First-principles data

Th2C2Se (C2/c) by r2SCAN → cell volume per atom 20 Å^3/atom
Ba2Au3Sn (Pmm2, orthorhombic) by r2SCAN → mean net atomic charge of Ba from Bader analysis 1.34 e, mean net atomic charge of Au from Bader analysis -0.83 e, mean net atomic charge of Sn from Bader analysis -0.20 e
SrLa2MgCo (P4/mmm, tetragonal) by r2SCAN → formation energy from the elements 0.0 eV atom⁻¹
beta-zinc pyrophosphate (C2/m, monoclinic) by r2SCAN (remark: elastically unstable) → second-order elastic constant C44 80.7 GPa, second-order elastic constant C55 64.3 GPa, second-order elastic constant C66 -5.0 GPa, second-order elastic constant C15 29.8 GPa, second-order elastic constant C25 19.4 GPa, second-order elastic constant C35 24.2 GPa